| Compound | Case | Theory | Remark | Result |
|---|---|---|---|---|
| an extra Cd atom in organosilicate glass (SiCOH) with two methyl groups to three Si | charge 0, mean over cells | r²SCAN | the glass is a bond-switching model | Bader charge of Cd at the highest-energy point of the migration path 0.10 e; saddle-point net spin moment for migration 0 Bohr magnetons; nearest-neighbour distance of Cd at the migration saddle point 2.69 Å; strain energy of the amorphous host at the migration saddle point 0.33 eV |
| substitutional N at the O site in a-InGaZnO with In:Ga:Zn = 3:2:1 | first coordination shell of the O site before defect formation: Ga 1.88 Å, Zn 1.98 Å, In 2.36 Å, In 2.58 Å | HSE06 | a learned potential made the glass; not checked against measurements, and a related check on crystals missed; the RPA puts such levels lower in energy; one site in one model | E$_{CBM}$ - E(+/−) 0.96 eV |
| monoclinic P21/c Hf$_{0.75}$Zr$_{0.25}$O$_2$ | relaxed lattice parameters and positions (zero stress), one Hf$_{24}$Zr$_8$O$_{64}$ SQS, no configurational averaging | r²SCAN+rVV10 | - | effective number of nearest neighbors of Hf 6.7; mean bond distance of Hf to its bonded neighbours 2.127 Å; effective number of nearest neighbors of Zr 6.7; mean bond distance of Zr to its bonded neighbours 2.139 Å; effective number of nearest neighbors of O 3.4; mean bond distance of O to its bonded neighbours 2.131 Å |
| HCOOH adsorbate on a bare m-ZrO$_2$($\bar{1}$11) slab | undissociated, 0.75 molecules/nm² | r²SCAN+rVV10 | at best metastable, as a reacted form is lower in r2SCAN+rVV10 | E$_{def}$,surf 1.17 eV; E$_{def}$(adsorbate) 2.34 eV; interaction energy between the distorted adsorbate and distorted surface -5.05 eV; non-local van der Waals contribution to the adsorption energy -0.27 eV; ΔZPE of adsorption 0.09 eV; top harmonic vibrational wavenumber of the adsorbate 3746 1/cm |
| SiO$_2$(101) (α-cristobalite, single SiOH: 4.9 nm⁻²) | C atom (in C10H31N5Ta; bonded to 3 H and N; one of 10 alike) of reacted Ta(NMe2)5 (turned into C10H31N5Ta (with H from the slab, on O)), adsorbed at an areal density of 0.61/nm² | PBEsol ΔSCF on r²SCAN+rVV10 geometries | not checked against measurements; other products may be lower | core-level C 1s binding-energy shift (relative to C bonded to 3 H and N in gaseous Ta(NMe2)5) -0.06 eV |
| bare bixbyite In2O3(111) | reaction InCl3(py)* + pyridine(g) → InCl3(py)2* (py = pyridine) at a top In atom (originally bonded to 5 O), 1.78 nm² cell | rev-vdW-DF2//r²SCAN+rVV10 | not checked against measurements; a state may be metastable | reaction energy for uptake of the ligand -1.00 eV |
| dissociative electron capture by gaseous SeHBr to give SeH + Br⁻ | - | B2GP-PLYP-D3(BJ)//ωB97X-D3(BJ) | not checked against measurements | thermodynamic threshold (T = 0 K) -1.21 eV |
| Zn at the Σ11 (113)[1-10] symmetric tilt grain boundary in fcc Cu | 1.18 solute atoms per nm² | PBEsol | the same calculation in r2SCAN missed its lab check | impurity segregation energy at its preferred segregation site, relative to its preferred site in bulk copper (negative if bound) -0.09 eV |